First-principles data

gaseous CoI(CO)⁺, cation of: carbonyliodocobalt
functional: ωB97M-V//ωB97X-D3(BJ)
remark: a ground state's spin is unsure
ground-state spin multiplicity: 4

amorphous In-Ga-Zn oxide (In:Ga:Zn = 1:1:4), Zn atom (neighbours O at 1.90, 1.92, 1.94 and 2.12 Å; nearest metal Zn at 2.66 Å; 3.96 Å from the defect) at interstitial H (charge 0; as H on metal; nearest metals Zn at 1.7 Å, Zn at 2.0 Å, Zn at 3.0 Å, Zn at 3.2 Å and In at 3.3 Å)
functional: HSE06 on r²SCAN geometries
remark: a learned potential made the glass; the structure isn't a minimum in HSE06; the isotropic part lacks core polarization; this form is never the stable one in HSE06
isotropic ⁶⁷Zn hyperfine coupling: -7.0 MHz
principal ⁶⁷Zn hyperfine value (smallest in size): -6.3 MHz
principal ⁶⁷Zn hyperfine value (middle in size): -6.7 MHz
principal ⁶⁷Zn hyperfine value (largest in size): -7.9 MHz